Simulation summary

Crystal & Space group & Case & Method & Remark & Axial component b of the ¹⁸¹Ta hyperfine tensor (A∥ = A$_{iso}$ + 2b) [MHz] \\
\hline
ordered Hf$_{0.5}$Zr$_{0.5}$O$_{2}$ & Pc & v$_{\mathrm{O}}$-Ta$_{\mathrm{Hf}}$, polar orthorhombic phase, Hf and Zr in alternate (001) planes, charge -2, spin 1/2, on the O site with 1 Hf and 2 Zr at a mean 2.11 Å, about C1 symmetry, nucleus: Ta with 5 O at 2.04 to 2.38 Å and 1 Zr at 2.83 Å, part of the defect and with the most spin & DD-PBE0 on HSE06 geometries & transition-metal guests' couplings missed their lab check; the orbital term is left out, and may be large; the isotropic part lacks core polarization & 43.1 \\